Computed values

With BEEF-vdW, we obtain for a neutral cobalt-on-chromium antisite in CoCrB (#69) (relative to the pure elements, supercell of 36 atoms) (remark: doubtful: it includes the strain energy of another functional's geometry) a formation energy E_f of 0.11 eV.
Calculations on CrCo2 (Cmcm) with PET-OMat-S (machine-learned potential) yield a lowest Γ-point phonon frequency excluding acoustic modes (imaginary reported as negative) of 129.6 cm⁻¹.
With HSE06+D3, we obtain for a sheet of InGaSSe (P3m1) (2 layers) (remark: doubtful) an ionisation energy of 6.30 eV.
Calculations on a neutral vacancy on the selenium sublattice in MoTaS₃Se (#164) (supercell of 36 atoms) with rMS-RPBEl yield a near-Fermi-level density of states (DOS, window half-width ≈ 0.4 eV) of 0.288 states/eV per atom.
With r2SCAN, we obtain for a neutral tellurium-on-tungsten antisite (site 1 of 4) in W₄TaS₉Te (#160) (supercell of 45 atoms) a near-Fermi-level density of states (DOS, window half-width ≈ 0.4 eV) of 0.199 states/eV per atom.
With r2SCAN, we obtain for Cu₃Ti (#194) a length of lattice vector a of 5.315 angstrom and a c-axis lattice parameter of 4.181 angstrom.
Calculations on antimony at the tin position (next to 1 Ge, 1 Si and 2 Sn) in ordered Sn₀.₃₇₅Ge₀.₃₇₅Si₀.₂₅ (#6) (1 of 12 replaced) with PBEsol (remark: doubtful) yield a substitution energy of 0.19 eV.
With HSEsol, we obtain for the (001) TaHfSi surface (#139) (7.2 Å thick film) a theoretical VBM–CBM gap of 0.00 eV.
Calculations on hafnium at the niobium position (site 2 of 5) in CrNb₅CN₅ (#6) (1 of 10 replaced) with SevenNet-0 (machine-learned potential) (remark: not the ground state) yield a substitution energy of -1.01 eV.
Calculations on tungsten at the plutonium position in fcc PuH₂ (1 of 8 replaced) with LDA (remark: not the ground state) yield a substitution energy of 1.67 eV.
With r2SCAN+rVV10, we obtain for NiPtBa₆ (#163) a near-Fermi-level density of states (DOS, window half-width ≈ 0.4 eV) of 0.831 states/eV per atom.
Calculations on the (100) Ni₅V surface (#65) (5.2 Å thick film) with HSE06 yield a near-Fermi-level density of states (DOS, window half-width ≈ 0.2 eV) of 0.664 states/eV per atom.
Calculations on the (10-10) Zn₅Pd surface (#189) (16.3 Å thick film) with r2SCAN yield an average nearest-neighbor distance ⟨dNN⟩ of 2.627 angstrom, a slab thickness d between the centres of the outermost atoms of 14.75 angstrom and a shortest nearest-neighbor distance of 2.571 angstrom.
Calculations on I substituting for Cl (site 2 of 3) in TiN3Cl3 (P-1) (1 in 12) with r2SCAN+D3(BJ) yield a theoretical largest eigenvalue gap in the neighborhood of the Fermi level of 1.978 eV and a theoretical E_gap (HOMO-LUMO) of 1.978 eV.
Calculations on the (010) Al₂InNAs₂ surface (#8) (5.6 Å thick film) with r2SCAN yield an ionisation energy of 5.24 eV.
Calculations on a neutral Te vacancy (2-fold site) in As2Te5 (C2/m) (35-atom cell) with vdW-DF yield a near-Fermi-level density of states (DOS, window half-width ≈ 0.4 eV) of 0.271 states/eV per atom.
With HSE06, we obtain for a neutral niobium-on-bismuth antisite in NbBiO₄ (#88) (relative to the pure elements, supercell of 24 atoms) (remark: doubtful: it includes the strain energy of another functional's geometry) a formation energy E_f of -1.30 eV.
With PBEsol, we obtain for gallium at the cadmium position (site 1 of 5) in HgCd₅S₃Se₃ (#8) (1 of 15 replaced) a substitution energy of 0.44 eV.
Calculations on Ba₄SiGeO₈ (#6) with MACE-MPA-0 (machine-learned potential) yield a transverse elastic wave velocity in the polycrystal of 1.685 km s⁻¹ and a Debye temperature from elastic constants of 210.1 K.
Calculations on S substituting for B in W2NiB2 (Immm) (1 in 14) with r2SCAN+SOC yield a near-Fermi-level density of states (DOS, window half-width ≈ 0.4 eV) of 0.312 states/eV per atom.
Calculations on Mn substituting for Ta in D022 TaAl3 (I4/mmm) (1 in 9) with r2SCAN+rVV10 yield a near-Fermi-level density of states (DOS, window half-width ≈ 0.4 eV) of 0.184 states/eV per atom, a spin polarisation in the vicinity of the Fermi level of -0.53 %, a M_tot per cell of 2.435 Bohr magnetons and a maximum atom-resolved spin moment of 2.973 Bohr magnetons.
With r2SCAN+rVV10, we obtain for the (010) Co₂Ge₃ surface (#15) (7.4 Å thick film) an electron work function of 4.57 eV.
With r2SCAN, we obtain for NiWGe (#62) an enthalpy of formation of -0.01 eV/atom.
With PBEsol, we obtain for the (110) PtRhScY surface (#99) (7.0 Å thick film) (remark: doubtful) a near-Fermi-level density of states (DOS, window half-width ≈ 0.2 eV) of 0.679 states/eV per atom.
Calculations on AgPdBaSb₂ (#67) with r2SCAN yield a near-Fermi-level density of states (DOS, window half-width ≈ 0.4 eV) of 0.366 states/eV per atom.
Calculations on a neutral Cl vacancy in MgInVCl6 (P312) (27-atom cell) with HSE06 yield a near-Fermi-level density of states (DOS, window half-width ≈ 0.4 eV) of 0.117 states/eV per atom, a spin polarisation in the vicinity of the Fermi level of 100 %, a M_tot per cell of 7 Bohr magnetons and a maximum atom-resolved spin moment of 2.485 Bohr magnetons.
Calculations on oxygen at the sulfur position (site 2 of 2) in AlY₄S₃ (#65) (1 of 12 replaced) with HSE06 yield a near-Fermi-level density of states (DOS, window half-width ≈ 0.4 eV) of 0.301 states/eV per atom.
Calculations on La substituting for Ba in BaPtCu (P-6m2) (1 in 8) with r2SCAN yield a length of lattice vector a of 4.363 angstrom, a c-axis lattice parameter of 4.415 angstrom, a mean dopant-site bond length (CN = 12) of 3.279 angstrom and a ΔV_atom/V_atom of -1.648 %.
Calculations on the (110) Ni₂MgH₃ surface (#64) (9.9 Å thick film) with r2SCAN yield a slab thickness d between the centres of the outermost atoms of 9.313 angstrom and a shortest nearest-neighbor distance of 1.574 angstrom.
Calculations on an isolated sheet of GeBi₂Se₄ (#160) (1-layer slab) with TPSS (remark: doubtful) yield an ionisation energy of 4.83 eV.
With HISS, we obtain for the (11-20) Ni₂IrSb₆ surface (#162) (13.3 Å thick film) a theoretical VBM–CBM gap of 0.00 eV.
With HSE12s, we obtain for PbRaTeO₆ (#149) a theoretical smallest valence-to-conduction band gap at the same k-point of 3.575 eV.